First-principles data

* HfZrN (P2/m): PET-OMAD-S (machine-learned potential) bulk elastic modulus 157 GPa
* PtTe (P4₂/mmc): PET-OMAD-S (machine-learned potential) formation energy from the elements -0.13 eV atom⁻¹